{"compound": "HfCo₂Ga", "space_group": "P4₂/mmc", "method": "PBEsol+DMFT", "largest lasting moment of a d shell in the paramagnet [μB]": 0.268, "largest instantaneous moment of a d shell [μB]": 1.420, "mass enhancement of the quasiparticles": 1.481}
{"compound": "Zr3MoSe6", "space_group": "R-3", "method": "PBEsol+DMFT", "largest lasting moment of a d shell in the paramagnet [μB]": 1.449, "largest instantaneous moment of a d shell [μB]": 2.137}
{"compound": "Al₃Co", "space_group": "Immm", "method": "PBEsol+DMFT", "largest lasting moment of a d shell in the paramagnet [μB]": 0.060, "largest instantaneous moment of a d shell [μB]": 1.300, "mass enhancement of the quasiparticles": 1.159}
{"compound": "VFeAu₄", "space_group": "Cmmm", "method": "PBEsol+DMFT", "largest lasting moment of a d shell in the paramagnet [μB]": 2.354, "largest instantaneous moment of a d shell [μB]": 2.702}
{"compound": "TiFe₂Cd", "space_group": "P4/mmm", "method": "PBEsol+DMFT", "largest lasting moment of a d shell in the paramagnet [μB]": 1.047, "largest instantaneous moment of a d shell [μB]": 1.980, "mass enhancement of the quasiparticles": 2.530}
{"compound": "MnB4", "space_group": "Pnnm", "system": "+3% biaxial strain in the (100) plane", "method": "PBEsol+DMFT", "largest lasting moment of a d shell in the paramagnet [μB]": 0.520, "largest instantaneous moment of a d shell [μB]": 1.820, "mass enhancement of the quasiparticles": 2.166}
{"compound": "LuMnOTe2", "space_group": "C2/m", "system": "on the lattice of LaMnOTe2", "method": "PBEsol+DMFT", "largest lasting moment of a d shell in the paramagnet [μB]": 4.290, "largest instantaneous moment of a d shell [μB]": 4.349}
{"compound": "Fe₂WCSn", "space_group": "P4/mmm", "system": "+2% biaxial strain in (001), no Poisson relaxation", "method": "PBEsol+DMFT", "largest lasting moment of a d shell in the paramagnet [μB]": 1.513, "largest instantaneous moment of a d shell [μB]": 2.146, "mass enhancement of the quasiparticles": 4.171}
{"compound": "Ti2WMoSe8", "space_group": "Cm", "method": "PBEsol+DMFT", "largest lasting moment of a d shell in the paramagnet [μB]": 0.301, "largest instantaneous moment of a d shell [μB]": 1.792, "mass enhancement of the quasiparticles": 1.119}
{"compound": "Pt₅Ni₂", "space_group": "I4/mmm", "method": "PBEsol+DMFT", "largest lasting moment of a d shell in the paramagnet [μB]": 0.352, "largest instantaneous moment of a d shell [μB]": 1.042, "mass enhancement of the quasiparticles": 1.425}
{"compound": "Nb3Os", "space_group": "P4/mmm", "method": "PBEsol+DMFT", "largest lasting moment of a d shell in the paramagnet [μB]": 0.070, "largest instantaneous moment of a d shell [μB]": 1.716, "mass enhancement of the quasiparticles": 1.070}
{"compound": "K4PdP2", "space_group": "R-3m", "method": "PBEsol+DMFT", "largest lasting moment of a d shell in the paramagnet [μB]": 0.060, "largest instantaneous moment of a d shell [μB]": 0.606, "mass enhancement of the quasiparticles": 1.010}
{"compound": "SrIrNi", "space_group": "Imma", "method": "PBEsol+DMFT", "largest lasting moment of a d shell in the paramagnet [μB]": 0.177, "largest instantaneous moment of a d shell [μB]": 0.982, "mass enhancement of the quasiparticles": 1.445}
{"compound": "LaRu₃B₂", "space_group": "P6/mmm", "method": "PBEsol+DMFT", "largest lasting moment of a d shell in the paramagnet [μB]": 0.118, "largest instantaneous moment of a d shell [μB]": 1.513, "mass enhancement of the quasiparticles": 1.191}
{"compound": "ZnNi₅", "space_group": "Cmmm", "system": "under uniaxial strain of +1.5% in the [100] direction", "method": "PBEsol+DMFT", "largest lasting moment of a d shell in the paramagnet [μB]": 0.251, "largest instantaneous moment of a d shell [μB]": 1.013, "mass enhancement of the quasiparticles": 2.072}
{"compound": "Ti4AlC2O", "space_group": "P-6m2", "method": "PBEsol+DMFT", "largest lasting moment of a d shell in the paramagnet [μB]": 0.027, "largest instantaneous moment of a d shell [μB]": 1.560, "mass enhancement of the quasiparticles": 1.143}